Formula & Space group & Case & Method & Remark & Result \\
\hline
SiO2 on Si(001) under 1.5% biaxial compression & - & O atom (bonded to 1 H at 1.05 Å and 2 Si at 1.72 Å; bonded to the added H; 4.2 Å into the amorphous SiO2 from the interface) at interstitial H (charge +1; 4.8 Å into the amorphous SiO2 from the interface) in a stack & HSE06 & one small model of the interface & IAO-derived net atomic charge q(O) in the ground state -0.79 e \\
amorphous In-Zn oxide (In:Zn = 2:1) & - & O atom (neighbours Zn at 1.92 Å (which has 4 O), In at 2.04 Å (5 O), In at 2.13 Å (6 O); 3.05 Å from the defect) at an O vacancy holding one H (charge -1; as H on metal; the missing O was bonded to 3 In and 1 Zn; nearest metals In at 1.8 Å, In at 2.3 Å, Zn at 2.7 Å, In at 3.7 Å and In at 3.8 Å) & LAK ΔSCF on r²SCAN geometries & not checked against measurements; a learned potential made the glass; it may ionize in a larger cell; metals trap two of the electrons, and in HSE06 such forms are almost never as stable as charge +1; without the cell's charged background, about 0.2 eV higher per unit of positive charge & O 1s core-level binding energy shift relative to the O average in the defect-free film -1.07 eV \\
a-InGaO (In:Ga = 3:1) & - & O atom (of a hydroxyl; neighbours Ga at 1.97 Å (which has 4 O), In at 2.34 Å (5 O), In at 2.64 Å (6 O); H at 0.986 Å; 0.99 Å from the defect) at an O vacancy holding two H (charge +2; as one H on metal and a hydroxyl; the missing O was bonded to 2 In and 2 Ga; nearest metals Ga at 1.8 Å, In at 2.4 Å, Ga at 2.4 Å, In at 2.4 Å and Ga at 3.4 Å) & r2SCAN & not checked against measurements; a learned potential made the glass; without the cell's charged background, about 0.2 eV higher per unit of positive charge; with the core hole its sign may differ & ΔE_B(O 1s, initial state) with respect to the pristine-film O average 1.34 eV; initial-state contribution to the O 1s binding energy shift, referenced to the same atom with no defect present 1.38 eV \\
elementary step CH3CH(CH3)OH* ⟶ CH3CH(CH2)OH* + H* on an Ir(111) surface precovered with hexafluoroacetylacetonate at 1.9 nm⁻² & - & 1.61 nm² cell, hfac: hexafluoroacetylacetonate & RPBE//rev-vdW-DF2 & the clean surface's cell may differ in width & ΔE_a,app (covered − clean), with gas-phase reference states 0.57 eV \\
near-interface C_O in an a-Al2O3/a-InGaZnO4 stack & - & 6.9 Å into the a-InGaZnO4 from interface 1 & HISS & one site in one model; shallow levels aren't counted; includes a wider rearrangement of the stack & charge state stable throughout the band gap of amorphous InGaZnO4 6 e \\
SiO2/4H-SiC stack with (0001) and (000-1) interfaces & - & C atom (bonded to 1 C at 1.52 Å and 3 Si at 1.97 to 1.98 Å; 1.6 Å from the defect's centre; 5.9 Å into the 4H-SiC from the interface at the C face (000-1) of 4H-SiC) at a Si vacancy (charge +2; 6.4 Å into the 4H-SiC from the interface at the C face (000-1) of 4H-SiC) in a stack & r²SCAN ΔSCF on HSE06 geometries & atoms' shifts narrowly missed their lab check; one small model of the interface; atoms move off their sites & C 1s binding energy minus its average over interior sites of the 4H-SiC without the defect 1.80 eV \\
ferroelectric LiNbO3 & R3c & Pt_i & HSE06 & a lower state may be missing; spin-orbit coupling matters here, and is left out; less sure for a partly filled d or f shell; a charge may not be stable; an unsure finite-size correction; the carriers may be the host's own; the host's gap is unsure; the guest may have taken a host atom's site; this method missed its lab check & (6+/5+) transition level above the valence band 0.27 eV; (6+/5+) transition level below the conduction band 4.86 eV \\
SiC & P63mc & Mg_Si at the Si core of the Frank partial bounding an intrinsic stacking fault, 4H polytype, b = 1/4[0001], u = ⟨11-20⟩, stacking-fault plane (0001), lowest-energy core model found, linear defect density 1 per 12.3 Å & dielectric-dependent r²SCAN hybrid on r²SCAN geometries & the same calculation in r2SCAN missed its lab check in Si; the clean core has a lower form, which was corrected for; the core shifts or is rebuilt, so it depends on the defects' spacing & binding energy to the dislocation (positive = attractive) for a mid-gap Fermi level, charge state 0 at the core and -2 in the bulk 2.83 eV \\
bare Rh(111) & - & recoil ejection of Rh from the surface, kick along the outward normal to the Rh atom, which has 9 Rh-Rh bonds to the surface and is outermost, 0.75 nm² cell at 0 K & r²SCAN+rVV10 on r²SCAN geometries & the same calculation in r2SCAN missed its lab check on differences between elements' cohesive energies & vertical dissociation energy for removing a neutral rhodium atom at fixed geometry 7.29 eV \\
Si-H bond breaking of Si(CH3)3-H, modeling H-rich SiC or SiCO, by OH⁻ in aqueous medium & - & plus 3 explicit H2O, etchant conc. 1 M, proceeding associatively & PBE0-D3(BJ)/SMD//B3LYP-D4 & this method missed its lab check & G_rel of the reactant complex (RC) at 25 °C, with the infinitely separated reactants set to zero 31.5 kJ/mol; free energy of the Si–O bond-forming transition state TS1 relative to the isolated reactants at 25 °C 85.9 kJ/mol; Gibbs free energy at 25 °C of adduct intermediate Int1 referenced to the infinitely separated reactants 75.4 kJ/mol; Gibbs free energy of TS2 (Si–H bond cleavage) relative to the separated reactants at 25 °C 81.2 kJ/mol; relative Gibbs energy ΔG of INT2 (bond cleaved, incoming group bound to the central atom, 25 °C, separated reactants as zero) 30.9 kJ/mol; product-complex free energy at 25 °C, referenced to the free reactants -61.7 kJ/mol \\
Al(CH3CH(CH2)CH3)3 adsorbed on Al/Ni-terminated NiAl(110) precovered with 3.0 (EtCp) per nm² & - & slab area 1.64 × 10⁻¹⁴ cm² per cell & rev-vdW-DF2 & - & longest intra-adsorbate Al-C bond length 1.99 Å; maximum C-C bond length within the adsorbate 1.55 Å \\
2×1-reconstructed clean Si(001) surface at +1.5% biaxial in-plane strain & - & reaction Bi (second layer) + Si (top layer) → Bi (top layer) + Si (second layer) (direct exchange between the top two layers; the two bonded atoms swap places directly, with no adatom or vacancy to help), slab model with a 2.44 nm² lateral cell & r²SCAN+rVV10 & not checked against measurements; a bare dimer is flat rather than buckled in some state; on this stretched face a flat dimer may be lower & barrier height with respect to an intermediate 0.85 eV; reverse barrier 2.03 eV \\
decomposition Mo(CO)6* → Mo(CO)5* + CO* on MoSi2(110) (tetragonal, Mo/Si-terminated) & - & - & harmonic transition-state theory on RPBE//rev-vdW-DF2 & a pose with a barely broken bond is lower; DFT didn't follow the whole path; the saddle is mainly another motion than the bond's breaking & base-10 logarithm of the per-site reverse rate constant in s⁻¹ at 300 °C and unit coverages -8.9 \\
wurtzite AlN & P63mc & Tc on Al's site, net spin 1 μB at charge +1 and 0 μB at charge 0 & r²SCAN + one-dimensional multiphonon theory with HSE06 coupling & from an extrapolated curve; other routes probably dominate; such values missed their lab check badly, and real capture can be far faster & hole capture cross-section σ_p at 300 K via direct multiphonon emission, defect charge q = 0 before capture 2.6e-24 cm² \\
a-InZnO (In:Zn = 5:1) & - & In atom (bonded to 5 O; to 6 O without the defect; 2.39 Å from the defect) at an O vacancy with one H 3.4 Å away (charge -1; as H on metal; the missing O was bonded to 3 In and 1 Zn; the metals nearest to the vacant site are In at 1.7 Å, In at 2.0 Å, In at 2.4 Å, In at 2.5 Å and Zn at 3.7 Å) & HSE06 on r²SCAN geometries & such values missed their lab check, which had only other elements; a learned potential made the glass; the structure isn't a minimum in HSE06; it may ionize in a larger cell; metals trap two of the electrons, and in HSE06 such forms are almost never as stable as charge +1 & C_Q (e²qQ/h) of ¹¹⁵In 333 MHz \\
one Ca atom on unsupported monolayer hexagonal BN containing a Stone-Wales defect & - & adsorbed from above & r²SCAN+rVV10 & this method missed its lab check; the atom heals the defect & z (mid-plane of the sheet = 0) 2.18 Å \\
aqueous cleavage of the Ge-O bond of Ge(OH)3-OSiH3 (a cluster model of SiGe's oxide) by oxalic acid & - & plus 3 explicit H2O, etchant conc. 1 M, proceeding associatively & ωB97M-V/SMD//B3LYP-D4 & this method missed its lab check & G_rel of the reactant complex (RC) at 25 °C, with the infinitely separated reactants set to zero 28.5 kJ/mol; free energy of the Ge–O bond-forming transition state TS1 relative to the isolated reactants at 25 °C 45.6 kJ/mol; Gibbs free energy at 25 °C of adduct intermediate Int1 referenced to the infinitely separated reactants 41.2 kJ/mol; Gibbs energy ΔG of transition state 2 (transfer of hydrogen) relative to the infinitely separated reactants at 25 °C 41.7 kJ/mol; relative Gibbs energy of the adduct INT2 (25 °C, separated reactants as zero) 15.1 kJ/mol; free-energy change from the separated reactants to the third transition state at 25 °C (formation of the Ge-O bond and transfer of 3 H) 50.3 kJ/mol \\
ligand exchange [MoO(OH)3(H2O)] + C6H6O2 → [MoO(C6H4O2)(OH)(H2O)] + 2 H2O in water & - & ligand, in any protonation state: catecholate & PBE0-D3(BJ)/SMD//B3LYP-D4 with no outer waters & not checked against measurements, and ωB97M-V/SMD's mean absolute error on binding constants is 9.3 log units & log K_eq at 25 °C 5.2 \\
ferroelectric orthorhombic HfO2 & - & C_O-Y_Hf complex, charge 0, spin 1/2, on the O site with 4 Hf at a mean 2.18 Å, about C1 symmetry, nucleus: Y with 7 O at 2.16 to 3.00 Å and 1 C at 2.59 Å, part of the defect, 2.59 Å from the atom with the most spin & r²SCAN on HSE06 geometries & the electron may be partly the host's own; the isotropic part lacks core polarization & ⁸⁹Y isotropic hyperfine coupling constant -9.99 MHz; ⁸⁹Y uniaxial hyperfine constant (A∥ − a_iso)/2 -2.95 MHz \\
bare (0001)-oriented Ru & - & band of the Ru-O stretch of O bonded to Mo and Ru (the lower in wavenumber of 2 such; one mode per cell) at the reacting site before the step MoO2Cl* → MoO2* + Cl* (earlier: MoO2Cl2 dissociates at its bond to Cl), computational cell 1.0 nm² in area & rev-vdW-DF2 & such values missed their lab check in r2SCAN+rVV10 & ν̃_harm 377 cm^-1 \\
a-GaZnO (Ga:Zn = 1:1) & - & O atom (bonded to 3 Ga and 1 Zn; 3.30 Å from the defect) at interstitial H (charge -1; as a hydroxyl; nearest metals Ga at 2.4 Å, Zn at 2.5 Å, Zn at 2.5 Å, Ga at 2.8 Å and Ga at 3.0 Å) & HSE06 on r²SCAN geometries & such values missed their lab check; a learned potential made the glass; metals trap two of the electrons; the sign means little, as η is near 1 & C_Q (e²qQ/h) of ¹⁷O 2.39 MHz \\
monolayer PtSSe on monolayer HfS2, S-Pt-Se from the bottom, in the stacking halfway between AbC AcB and AbC BaC & - & stacking listed bottom to top, anions in uppercase, layers strained to a common in-plane lattice constant & optB86b-vdW & not checked against measurements & potential step (top vacuum minus bottom vacuum) 625.8 mV \\
Sb adatom defect in free-standing monolayer GaSe & - & - & rev-vdW-DF2 & the same atoms are lower as another defect; such values missed their lab check & (0/1-) acceptor level above the valence band 1.80 eV; (0/1-) acceptor level below the conduction band 0.06 eV; (0/-1) charge transition level relative to the vacuum level -4.22 eV \\
a-InZnO (In:Zn = 1:1) & - & O atom (bonded to 2 In and 3 Zn; to 2 In and 2 Zn without the defect; 2.80 Å from the defect) at an O vacancy holding two H (charge 0; as two H on metals; the missing O was bonded to 2 In and 2 Zn; nearest metals Zn at 2.0 Å, In at 2.1 Å, Zn at 2.5 Å, In at 2.7 Å and In at 3.4 Å) & r2SCAN & not checked against measurements; a learned potential made the glass; the structure isn't a minimum in HSE06; with the core hole its sign may differ & ΔE_B(O 1s, initial state) with respect to the pristine-film O average 0.26 eV; initial-state contribution to the O 1s binding energy shift, referenced to the same atom with no defect present 0.04 eV \\
Al(CH3CH(CH2)CH3)2Cp adsorbed on Al-terminated D023-ZrAl3(110) & - & - & detailed balance with unit sticking on rev-vdW-DF2 & this method missed its lab check on binding energies; some starts fell apart, so it may be short-lived & log10(k_des/s⁻¹) at 200 °C 4.8; log10(k_des/s⁻¹) at 300 °C 7.2; log10(k_des/s⁻¹) at 400 °C 8.9 \\
(-111) facet of monoclinic ZrO2 hydroxylated to 4.5 bridging OH sites per nm² & - & band of the Si-O stretch of O bonded to Si and two Zr (mixed with the skeletal bend at Si bonded to three C and O; one mode per cell) at the reacting site after the step O-H* + SiMe3(NMe2) → O-SiMe3* + HNMe2, computational cell 1.3 nm² in area & r²SCAN+rVV10 & the product may have lower forms & relative contribution of the named vibration to the band 65 % \\
β-Si3N4(0001) with respective NH2 and NH surface densities of 6.0 and 6.0 nm⁻² & - & reaction N-SiH(NH2)2* + NH3 → N-Si(NH2)3* + H2 (co-reactant's ligand exchange; following N-H* + SiH2Cl2 → N-SiH2Cl* + HCl and then N-SiH2Cl* + NH3 → N-SiH2(NH2)* + HCl and then N-SiH2(NH2)* + NH3 → N-SiH(NH2)2* + H2; the grafted Si is bonded to one NH of the surface), simulation box cross-sectional area: 1.50 nm2 & transition-state theory on r²SCAN+rVV10 & this method missed its lab check on barriers; a higher saddle may lie on the way & common logarithm of the rate coefficient in s⁻¹ for reaction from the adsorbed state at T = 300 °C -2.7; common logarithm of the rate coefficient in s⁻¹ for reaction from the adsorbed state at T = 400 °C -0.7 \\
amorphous Ga-Zn oxide (Ga:Zn = 1:5) & - & random atom, defect-free & r²SCAN ΔSCF & not checked against measurements; a learned potential made the glass & Zn 2p XPS binding-energy shift from the element's mean in the defect-free film (14-site average) 0.06 eV; Zn 2p BE shift vs. the defect-free film's Zn mean (lowest of 14 sites) -0.69 eV; Zn 2p core-level binding energy shift relative to the Zn average in the defect-free film (maximum over 14 sites) 0.88 eV; intersite spread in the chemical shift of the Zn 2p photoelectron binding energy (1σ, 14 sites) 0.39 eV; average Zn 2p binding energy shift of the 3 Zn atoms coordinated by 3 O, with respect to the Zn average in the defect-free film 0.64 eV; average Zn 2p binding energy shift of the 10 Zn atoms coordinated by 4 O, with respect to the Zn average in the defect-free film -0.10 eV \\
amorphous In-Ga-Zn oxide (In:Ga:Zn = 10:1:1) & - & Ga atom (neighbours O at 1.80, 1.82, 1.87 and 1.87 Å; nearest metal Zn at 3.03 Å), defect-free, quenched sample 6 & r2SCAN & not checked against measurements; a learned potential made the glass & ΔE_B(Ga 1s, initial state) with respect to the pristine-film Ga average -0.28 eV \\
antipolar orthorhombic (Pbca) ZrO2 with S on 1.56% of the anion sites & - & Zr32O63S cell at its equilibrium lattice parameters & LDA & not checked against measurements & energy above the polar orthorhombic phase (Pca2_1) -15.3 meV per formula unit \\
bare β-Ga2O3(010) & - & C atom (in C5H7O2; bonded to O and 2 C; one of 2 alike) of reacted acetylacetone (enol) (split into C5H7O2 (on Ga) and H (on O)), coverage 0.73 per nm² & r²SCAN ΔSCF on r²SCAN+rVV10 geometries & not checked against measurements; the surface is metastable, as it has a lower form; other products may be lower; less sure, as electrons probably drifted into a level that the hole pulls down & C 1s CLS relative to the C bonded to O and 2 C in gas-phase acetylacetone (Hacac), with C–O bond 1.25 Å and C–C bonds 1.43 to 1.50 Å 0.43 eV; final-state (screening) part of the C 1s shift (relative to C bonded to O and 2 C in gaseous Hacac, C-O 1.25 Å, C-C 1.43 to 1.50 Å) -1.36 eV \\
otherwise Cl-covered Si(001)-2×1 & - & reaction B(CH3)3(g) → B(CH3)2* + CH3* (dissociative adsorption) at the two atoms of one dimer (bare Si and bare Si), 2.36 nm² cell & transition-state theory on rev-vdW-DF2//r²SCAN+rVV10 & r2SCAN+rVV10 missed its lab check on barriers & log10 of the barrier-crossing rate in s⁻¹ per vacant site from the gas phase at 400 °C and 1 Torr 2.7; log10 of the barrier-crossing rate in s⁻¹ per vacant site from the gas phase at 600 °C and 1 Torr 2.4; log10 of the barrier-crossing rate in s⁻¹ per vacant site from the gas phase at 800 °C and 1 Torr 2.2; log10 of the barrier-crossing rate in s⁻¹ per vacant site from the gas phase at 1000 °C and 1 Torr 2.1; common logarithm of the rate coefficient in s⁻¹ for reaction from the adsorbed state at T = 400 °C 10.0; common logarithm of the rate coefficient in s⁻¹ for reaction from the adsorbed state at T = 600 °C 10.2 \\